{"compound": "Rb2KCs3Cl3Br3", "space_group": "#35", "system": "+3.6% (010) biaxial strain", "method": "HSE06@PBE", "computed energy band gap [eV]": 5.14}